Calculated properties

At the r2SCAN level, KNa2Au3SbP in R3m shows a formation energy from the elements of -0.5 eV per atom.